Simulation summary

formula; case; theory; remark; result
pristine Mo(110); "reaction MoO2Cl2 → MoO2Cl* + Cl* at a full inhibitor layer of 3-hexyne (bound by hexyne → C6H9* + ½ H2; 3.3 per nm²), less one molecule per cell,, 1.54 nm² cell"; optB88-vdW//r²SCAN+rVV10; "not checked against measurements; other bonds change too"; reaction energy (from the separated reactants to the adsorbed products) -4.07 eV
the reaction CH3CHOH* → CH3CHO* + H* on Ru(0001); -; rev-vdW-DF2; not checked against measurements; reaction energy (each species adsorbed separately) -0.52 eV
amorphous SiO2 with 4.1 OH per 100 Å² of surface; reaction O-H* + SiH(NMe2)3 → O-SiH(NMe2)2* + HNMe2 (SiH(NMe2)3 = tris(dimethylamino)silane), 1.45 nm² cell; r²SCAN+rVV10; "not checked against measurements; one patch of a glass that a learned potential made; the slab has a lower form"; "reaction energy (from the separated reactants to the adsorbed products) -1.24 eV; reaction energy (from the separated reactants to the separated products) -0.98 eV; desorption energy of the gaseous product 0.26 eV"